Calculated properties

With SevenNet-0 (machine-learned potential), we obtain for BaPdPO6 in P312, trigonal an incompressibility of 95 GPa.
With PET-MAD-S 1.6 (machine-learned potential), we obtain for InAl2PN2 in P3m1 an incompressibility of 127 GPa.
Calculations on Sc3Rh2Pt in P4/mmm with PET-MAD-S 1.6 (machine-learned potential) yield an incompressibility of 131 GPa.
Calculations on Mg2La2Pd in I4/mmm with DFT-PBEsol yield an incompressibility of 45 GPa.
With PET-MAD-S 1.6 (machine-learned potential), we obtain for CsScGeBr3Cl3 in P1, triclinic an incompressibility of 15 GPa.
With DFT-PBEsol, we obtain for Rb3VO4 (rubidium orthovanadate) in P-43m, cubic an incompressibility of 35 GPa.
Calculations on TaNiGe in P-6m2, hexagonal with MACE-MPA-0 (machine-learned potential) yield an incompressibility of 232 GPa.
With MACE-MPA-0 (machine-learned potential), we obtain for Sr2CdO3 in Immm an incompressibility of 92 GPa.
With DFT-PBEsol, we obtain for Cs2AgAuTiS4 in C222, orthorhombic an incompressibility of 31 GPa.
With DFT-PBEsol, we obtain for KHgF in P4/nmm, tetragonal an incompressibility of 18 GPa.
With DFT-PBEsol, we obtain for CaInPd2 in P4/mmm, tetragonal an incompressibility of 97 GPa.
With DFT-PBEsol, we obtain for Zr2Cd3 in P4/nmm an incompressibility of 90 GPa.
With DFT-HSE06, we obtain for V3Zn in Cmmm, orthorhombic an incompressibility of 173 GPa.
Calculations on HfZr2GeO8 in P2/m with DFT-PBEsol yield an incompressibility of 218 GPa.
With DFT-PBEsol, we obtain for LaCo2SiGe in I4mm, tetragonal an incompressibility of 128 GPa.
Calculations on Y2RuZn in P4/mmm, tetragonal with MACE-MPA-0 (machine-learned potential) yield an incompressibility of 73 GPa.
Calculations on CdMg2SeTe2 in I-4m2, tetragonal with PET-OMAD-S (machine-learned potential) yield an incompressibility of 39 GPa.
Calculations on Mg3SnTe4 in P4/mmm with vdW-DF yield an incompressibility of 41 GPa.
With HSE03, we obtain for Co2ZrGe2 in I4/mmm, tetragonal an incompressibility of 181 GPa.
Calculations on Hg8S3Se5 in R3m with PET-OMat-S+D3(BJ) (machine-learned potential) yield an incompressibility of 50 GPa.
With SevenNet-l3i5 (machine-learned potential), we obtain for Al3GaGeO8 in Cm, monoclinic an incompressibility of 163 GPa.
Calculations on RuNi7 in Fm-3m, cubic with DFT-HSE06 yield an incompressibility of 169 GPa.
With DFT-PBEsol, we obtain for Cd2InAl3O8 in R-3m, rhombohedral an incompressibility of 168 GPa.
Calculations on CuPdAs in F-43m, cubic with DFT-HSE06 yield an incompressibility of 120 GPa.
With DFT-PBEsol, we obtain for Sn3SiCGe3 in Amm2, orthorhombic an incompressibility of 63 GPa.
Calculations on Ni2CuPb in I4/mmm with DFT-PBEsol yield an incompressibility of 154 GPa.
Calculations on Cs3La3S3Te2Se in Cm with HISS yield an incompressibility of 34 GPa.
With DFT (LDA), we obtain for W2RuPt in P4/mmm an incompressibility of 352 GPa.
Calculations on B3PAsSb in Cm, monoclinic with PET-OMAD-S (machine-learned potential) yield an incompressibility of 135 GPa.
With PET-OMAD-S (machine-learned potential), we obtain for NbIrPb in F-43m an incompressibility of 169 GPa.
With PET-OMAD-S (machine-learned potential), we obtain for BiCuHfS4 in Imma, orthorhombic an incompressibility of 72 GPa.
Calculations on ordered AlSb0.625As0.375 in R3, rhombohedral with PET-OMAD-S+D3(BJ) (machine-learned potential) yield an incompressibility of 58 GPa.